Computed values

## Si(111), with one OH on each top Si atom, C atom (in C2H6In; bonded to 3 H and In; one of 2 alike) of reacted InMe3 (split into C2H7InO (with OH from the slab, with no bond to the surface) and CH3 (on Si)), coverage 0.87 per nm²
r²SCAN+rVV10 results
remark: an idealized termination; other products may be lower
d_C-H: 1.09 Å
d_C-In: 2.13 Å
z − z(top heavy atom of the adsorbate-free surface): 3.1 Å